LuTe3 (lutetium tritelluride) (Cmcm) / r2SCAN+rVV10 / formation enthalpy: -0.94 eV atom⁻¹
Na2HgSiO4 (I-42m) / DFT (r2SCAN) / crystal density: 5.09 g/cm^3 / cohesive energy E_c: 4.29 eV atom⁻¹
CsHgAlSe3 (cesium mercury aluminum selenide) (C2/c) / DFT (r2SCAN) / crystal density: 4.93 g/cm^3 / decomposition energy (negative if stable): 33 meV per atom / cohesive energy E_c: 3.04 eV atom⁻¹
Sr2PrAs2Br (P-3m1), temperature: 300 / Boltzmann equation in PET-OMat, on a structure that the potential relaxed and DFT didn't / mean phonon thermal conductivity κ_ph at 300 K from the Peierls-Boltzmann equation with a learned interatomic potential: 1.34 W/m·K / highest principal lattice thermal conductivity at 300 K from the Peierls–Boltzmann equation with a machine-learned force field: 1.74 W/m·K / Boltzmann-transport lattice thermal conductivity κ_l along the poorest-conducting direction at 300 K from a machine-learned force field: 0.55 W/m·K / ratio of largest to smallest principal lattice thermal conductivity at 300 K from the phonon Boltzmann equation with a machine-learnt potential: 3.15 / MLIP-BTE average κ_lat at 300 K with no isotope scattering: 1.34 W/m·K / mean relative phonon linewidth at 300 K (BTE, machine-learning potential): 2.71 %
ordered CdSb0.25P0.75 (Pc) / r2SCAN+rVV10 / calculated E_g: 0.59 eV
Al2SeO6 (P42/mnm), temperature: 300 / DFT (r2SCAN) / largest eigenvalue of κ_lat (r2SCAN, phonon BTE, T = 300 K): 42.50 W/m·K / average lattice thermal conductivity κ_L at 300 K without isotope scattering (Boltzmann transport equation, r2SCAN): 39.01 W/m·K / four-phonon contribution to the total scattering rate of heat-carrying phonons at 300 K (BTE, r2SCAN): 1.9 % / phonon mean free path at 50% cumulative lattice thermal conductivity at 300 K (BTE, r2SCAN): 74.5 nm / lattice thermal conductivity along the a axis at 300 K from the Boltzmann transport equation with r2SCAN: 35.57 W/m·K / BTE-calculated b-direction phonon thermal conductivity κ_ph at 300 K in r2SCAN: 35.57 W/m·K
Ca2Mg6SnN6 (R-3) / DFT (r2SCAN) / magnetic moment: 0.00 μ_B/atom
Zr4In2N (zirconium indium nitride) (I41/amd) / DFT (r2SCAN) / atomic volume: 19.6 Å³ per atom
Y2InThN2 (P63/mmc), spin-orbit: if heavy / Eliashberg theory (on r2SCAN's linear response, with PBEsol's spin-orbit correction) / r2SCAN superconducting transition temperature from isotropic Eliashberg theory including any spin-orbit correction: 0.0 K / anisotropic Eliashberg T_c (r2SCAN, with any spin-orbit correction): 0.2 K / electron-phonon mass enhancement parameter λ at the r2SCAN level, after any spin-orbit coupling correction: 0.36 / logarithmic moment ω_log of the Eliashberg spectral function at the r2SCAN level, after any spin-orbit correction: 14.6 meV / γ (r2SCAN, with SOC correction if any): 4.97 mJ/(mol K²) / electron–phonon coupling constant times mean square phonon energy (r2SCAN, including any spin–orbit correction): 212 meV²
MnSi (manganese monosilicide) (P4/mmm) / DFT (r2SCAN) / crystal density: 6.20 g/cm^3 / decomposition energy (negative if stable): 166 meV per atom / cohesive energy E_c: 4.11 eV atom⁻¹ / DOS at E_F: 0.51 per eV per atom [measured: MnSi (FeSi type, P213): density 5.815 g/cm³]
YbRuSi3 (ytterbium ruthenium silicide) (I4mm) / DFT (r2SCAN) / crystal density: 7.11 g/cm^3 / decomposition energy (negative if stable): 56 meV per atom / cohesive energy E_c: 5.07 eV atom⁻¹ / DOS at E_F: 0.59 per eV per atom
ZrTi5N6 (zirconium titanium nitride) (C2/m) / DFT (r2SCAN) / formation enthalpy: -1.91 eV atom⁻¹
CsTaF6 (cesium hexafluorotantalate) (R-3) / DFT (r2SCAN) / atomic volume: 18.1 Å³ per atom
MoNS (R-3m), orbitals: Mo N S / r2SCAN+rVV10 / calculated monolayer E_g,dir − E_g: 0.05 eV / monolayer ionization potential: 5.78 eV / vacuum level difference across the freestanding monolayer: 0.00 eV / calculated band gap shift of the free-standing single layer relative to the bulk: 0.16 eV / isolated-layer net areal moment density m/A: 0 μB per nm²
ZrPd2Be3 intermetallic (P6/mmm) / r2SCAN+rVV10 / crystal density: 7.00 g/cm^3 / decomposition energy (negative if stable): 59 meV per atom / cohesive energy E_c: 4.90 eV atom⁻¹ / DOS at E_F: 0.64 per eV per atom
La2Cu2O5 (lanthanum copper oxide) (Pnma) / r2SCAN+U (remark: the magnetic order is undecided) / largest atom-resolved magnetic moment: 0.62 Bohr magnetons / magnetization: 0.00 T / E(lowest non-FM order) − E(FM): -83 meV per magnetic atom
Cu2CdSnSe2S2 (Fmm2), temperature: 300 / Boltzmann equation in PET-MAD, on a structure that the potential relaxed and DFT didn't / mean phonon thermal conductivity κ_ph at 300 K from the Peierls-Boltzmann equation with a learned interatomic potential: 4.04 W/m·K / highest principal lattice thermal conductivity at 300 K from the Peierls–Boltzmann equation with a machine-learned force field: 4.09 W/m·K / Boltzmann-transport lattice thermal conductivity κ_l along the poorest-conducting direction at 300 K from a machine-learned force field: 4.00 W/m·K / ratio of largest to smallest principal lattice thermal conductivity at 300 K from the phonon Boltzmann equation with a machine-learnt potential: 1.02 / MLIP-BTE average κ_lat at 300 K with no isotope scattering: 4.08 W/m·K / mean relative phonon linewidth at 300 K (BTE, machine-learning potential): 4.00 %
HfMnB4 (hafnium manganese boride) (Cmmm) / DFT (r2SCAN) / incompressibility: 237 GPa
Zn(OH)2·H2O (R3), (01-12) surface / DFT (r2SCAN) / γ_surf: 0.31 J m-2
BaMg2Cd4 intermetallic (Pnma) / DFT (r2SCAN) / atomic volume: 25.5 Å³ per atom
CdInGeAsSeCl2 (P-3m1) / DFT (r2SCAN) / atomic volume: 27.4 Å³ per atom
MgZnMnTi3O8 (R3m) / DFT (r2SCAN) / magnetic moment: 0.21 μ_B/atom
Ba3LaAlGeO8 (Pc) / DFT (r2SCAN) / elastic shear modulus: 43 GPa / elastic modulus (E): 110 GPa
NiRhO3 (nickel rhodium oxide) (R-3) / r2SCAN+U / magnetic moment: 0.20 μ_B/atom